Simulation summary

r2SCAN on HSE06 geometries gives the Si(C)–V(C) center in cubic diamond (carbon) (0 charge state, S = 1, nearly D3d) (remark: such values missed their lab check; not corrected for spin contamination) a zero-field splitting D (spin-spin part only) of 807 MHz and a size of the zero-field splitting E (spin-spin part only) of 0.00 MHz. DD-PBE0 on HSE06 geometries predicts that a Hg(Si) center in 4H-carborundum (4H, charge state +1, S = 3/2, hexagonal Si site, approximately C_3v symmetry) (remark: such values missed their lab check; not corrected for spin contamination; values under 150 MHz may be the supercell's) has a zero-field splitting D (spin-spin part only) of 86 MHz and a size of the zero-field splitting E (spin-spin part only) of 0.00 MHz.